Simulation summary

* 6-cation-layer free-standing (100) slab of C2/m θ-Al₂O₃, hkl for a 11.8 × 2.9 × 5.6 Å cell, ε_biax = +2%, bare: r2SCAN+rVV10 (remark: not checked against measurements) spacing between cation layers 1 and 2 (counted from the surface, mean of both faces) 2.800 Å, spacing between cation layers 2 and 3 (counted from the surface, mean of both faces) 2.754 Å, spacing between cation layers 3 and 4 (counted from the surface, mean of both faces) 2.803 Å
* wurtzite ZnO [P63mc], Mo on Zn's site, in its lowest form at each charge: HSE06 hybrid DFT (remark: not checked against measurements) change in formation energy at a hydrostatic volume change of -1.5% (charge +2, Fermi level at the valence band top) 157 meV, change in formation energy at a hydrostatic volume change of +1.5% (charge +2, Fermi level at the valence band top) -158 meV, change in formation energy at -2% biaxial strain in the (001) plane (charge +2, Fermi level at the valence band top) 375 meV, change in formation energy at +2% biaxial strain in the (001) plane (charge +2, Fermi level at the valence band top) -380 meV, change in formation energy at -1% strain under uniaxial stress along [100] in the most favourable orientation (charge +2, Fermi level at the valence band top) 87 meV, change in formation energy at +1% strain under uniaxial stress along [100] in the most favourable orientation (charge +2, Fermi level at the valence band top) -22 meV
* dissociation of adsorbed CNH₂ into adsorbed CNH and H on Co(0001): harmonic transition-state theory on optB88-vdW//rev-vdW-DF2 (remark: the same calculation in rev-vdW-DF2 missed its lab check on barriers) log10 of the forward rate constant in s⁻¹ (200 °C) 0.8, log10 of the forward rate constant in s⁻¹ (300 °C) 2.8, log10 of the forward rate constant in s⁻¹ (400 °C) 4.2, log10 of the backward rate constant in s⁻¹ (300 °C, per site at unit coverages) 2.9
* adsorbed O₂ on clean CoSi₂(111) with a Si–Co–Si triple layer as the outermost layer, coverage 0.91 per nm², reacted: split into 2 × O (on Si), 1 O-O bond opened: rev-vdW-DF2 (remark: not checked against measurements; other products may be lower) reactive adsorption energy from the gas (negative if exothermic) -5.81 eV
* silicon, aluminum substitutional, chemical potentials referenced to the elemental phases: r2SCAN with HSE06 band edges (remark: not checked against measurements) formation energy with Fermi level in mid gap 0.86 eV, most stable charge with Fermi level in mid gap -1 e
* amorphous In2O3, In atom (bonded to 6 O; 2.88 Å from the defect) at interstitial H (charge +1; as a hydroxyl; nearest metals In at 2.9 Å, In at 2.9 Å, In at 2.9 Å, In at 3.1 Å and In at 3.1 Å): r2SCAN meta-GGA (remark: such values missed their lab check, which had only other elements; a learned potential made the glass) quadrupole coupling C_Q of ¹¹⁵In -201 MHz, field-gradient asymmetry η 0.85
* the reactant complex of the gas-phase abstraction MoO2I2 + CH3 → MoO2I + CH3I, doublet: ωB97X-D3(BJ) Mo-I distance (bond that the reaction breaks) 2.57 Å, Mo-I Mayer bond order (bond that the reaction breaks) 1.13, C-I distance (bond that the reaction forms) 3.87 Å, C-I Mayer bond order (bond that the reaction forms) 0.00
* cubic rhodium metal [Fm3̄m], close-packed step with a triangular microfacet (type B) between (111) terraces, Rh atom coordinated by 7 atoms within 3.20 Å, non-reconstructed (553) vicinal with single-height steps separating terraces of width 10.0 Å: DFT (PBEsol) outward displacement from the bulk site (normal to the vicinal surface) -0.11 Å, mean change in its bond lengths from the bulk -1.9 %, centre of its occupied d states (relative to the Fermi level) -2.34 eV
* [Ga(C₂HO₄)(H₂O)₅]²⁺ complex in water, octahedral, singlet, ligand bound by 1 carboxyl O, protonated at carboxyl O; ligand, in any protonation state: oxalate: ωB97M-V/SMD//B3LYP-D4 with 12 explicit outer waters total intrinsic atomic orbital charge on the outer waters 0.75 e
* amorphous InGaZnO_x (In/Ga/Zn molar ratio 1/1/2), O atom (bonded to 1 Ga and 2 Zn; 3.32 Å from the defect) at an O vacancy (charge +2; the missing O was bonded to 1 Ga and 2 Zn; nearest metals Zn at 2.4 Å, Zn at 2.5 Å, Ga at 3.0 Å, Zn at 3.6 Å and Zn at 3.6 Å): HSE06 on r2SCAN geometries (remark: such values missed their lab check; a learned potential made the glass) quadrupole coupling C_Q of ¹⁷O 5.90 MHz
* the gas-phase dissociative electron attachment e⁻ + BFBr2 → BFBr + Br⁻: ωB97M-V//ωB97X-D3(BJ) (remark: not checked against measurements) thermochemical threshold energy at 0 K 1.09 eV
* Co-doped (112̄1)[11̄00] symmetric tilt grain boundary in hcp Ru, substitutional at Ru site, 2.39 solute atoms/nm²: LDA + Landauer transport (remark: the same calculation in r2SCAN missed its lab check on pure metals' clean boundaries; what a magnetic solute adds depends strongly on the functional; the functionals differ on the solute's moment; may not be converged; its magnetic state is unsure) specific resistance added to the clean boundary's 0.030 fΩ m², specific resistance 0.426 fΩ m², mean electron reflection probability 40.0 %, Landauer conductance per area 0.9406 ×10¹⁵ S/m²
* gas-phase reaction BiH2(hmds) → BiH2 + hmds, hmds: bis(trimethylsilyl)amido: PBE0-D3(BJ) (remark: not checked against measurements) bond dissociation enthalpy at 298 K 232.6 kJ/mol, reaction entropy at 298 K and 1 bar 195 J/(mol K)
* 5-atom Pd nucleus on a Cu(111) substrate, best structure from the search, no reaction with the substrate: r2SCAN+rVV10 (remark: this method missed its lab check) binding energy per atom against isolated adatoms (positive if bound) 0.44 eV, binding energy per atom against free atoms (positive if bound) 3.99 eV, energy to split into adsorbed clusters of 3 and 2 atoms 0.93 eV
* amorphous In-Zn oxide (In:Zn = 1:2), O atom (bonded to 3 In and 1 Zn; 2.80 Å from the defect) at an O vacancy holding two H (charge 0; as two H on metals; the missing O was bonded to 2 In and 2 Zn; nearest metals Zn at 1.9 Å, In at 2.1 Å, In at 2.2 Å, Zn at 3.0 Å and Zn at 3.3 Å): r2SCAN meta-GGA (remark: such values missed their lab check; a learned potential made the glass) quadrupole coupling C_Q of ¹⁷O 2.53 MHz, field-gradient asymmetry η 0.88
* M-phase (P21/c) HfO₂ (010) film with 6 layers of metal ions and vacuum on both sides, 26 Å² surface cell, 1 O swapped for NH on each of the top and bottom faces: HSE06 on r2SCAN+rVV10 geometries (remark: not checked against measurements; sensitive to the arrangement of H) magnitude of the difference between its faces' vacuum levels 0.00 eV, change in ionisation energy from the bare film (from the bulk band edge, mean of both faces) -1.19 eV